First-principles data

Formula & Symmetry & System & Method & Result \\
\hline
Ti3MoN4 & P-6m2 & on the lattice of W3MoN4 & DFT (r2SCAN) & ⟨d_NN⟩ 2.176 Å; ⟨d⟩ from the Ti site to its 6 NNs 2.187 Å \\
BeCd₃Se₄ & I4̄2m, no. 121 & keeping the BeZn₃Se₄ lattice & hybrid DFT (HSE06) & ⟨d_NN⟩ 2.268 Å; ⟨d⟩ from the Cd site to its 4 NNs 2.518 Å \\
TaAu₂ & P6₃/mmc, no. 194 & keeping the TaRh₂ lattice & DFT (r2SCAN) & ⟨d_NN⟩ 2.594 Å; mean first-shell distance ⟨R⟩ for the Au site 2.808 Å \\
RbScTe₂ & P6₃/mmc, no. 194 & +1.6% (0001) biaxial strain, out-of-plane dimension fixed & DFT (r2SCAN) & ⟨d_NN⟩ 3.161 Å; smallest first-neighbour distance of scandium 2.994 Å; d_max from Sc to its first coordination shell 2.994 Å \\